[DFT-r2SCAN] orthorhombic V5B6 (space group Cmmm), (131) facet, outermost layer B, subsurface V2B2: half the trace of the surface stress tensor (tensile positive) = 3.6 N/m
[DFT-r2SCAN] orthorhombic CrSmB4 (space group Pbam), (010) facet, outermost layer 2 B, subsurface Sm: WF = 3.88 eV
[DFT-HSE06] orthorhombic AgLaBaSe2S (space group Cmcm), V(La) defect (remark: further charges may be stable): transition level (+3/+1) above E_v = 0.29 eV, transition level (+3/+1) below E_c = 2.02 eV, transition level (+1/-1) above E_v = 0.41 eV, transition level (+1/-1) below E_c = 1.90 eV, transition level (-1/-3) above E_v = 1.29 eV, transition level (-1/-3) below E_c = 1.02 eV
[DFT-HSE06] rhombohedral Nb7TaLi8O24 (space group R3), Ti(Ta) defect (remark: further charges may be stable): triple donor level (+3/+2) above E_v = 1.25 eV, triple donor level (+3/+2) below E_c = 3.88 eV, transition level (+2/-1) above E_v = 1.36 eV, transition level (+2/-1) below E_c = 3.77 eV
[DFT-HSE06] tungstenite (WS2) (space group P63/mmc), Ge(W) defect (remark: further charges may be stable): no-phonon line energy for hole trapping by the defect in charge state -2 = 0.98 eV, structural relaxation energy after a defect of charge -2 captures a hole = 0.05 eV, peak emission energy E_em for hole capture at charge -2 (if radiative) = 0.93 eV, free-to-bound emission linewidth at 300 K (hole capture in charge state -2) = 0.11 eV
[DFT-r2SCAN] LaMgNi4 (space group F-43m), (110) surface, ending in LaMgNi2 over 2 Ni and, on the other side, ending in 2 Ni over LaMgNi2: average surface energy = 1.56 J m⁻², half the trace of the mean surface stress tensor (tensile positive) = 1.3 N/m
[r2SCAN with HSE06 band edges] monoclinic Ag3LaP2S8 (space group C2/c), Sr(Ag) defect, 8f (0.15, 0.11, 0.77), growth conditions giving the lowest defect formation energy: defect formation energy ΔH_D,q (q = +1, E_F = E_V) = -0.22 eV
[DFT-HSE06] monoclinic ScY7O12 (space group C2/c), (110) facet, outermost layer Y, subsurface Y2O3, from the bulk band edges: valence band maximum below the vacuum level = 5.58 eV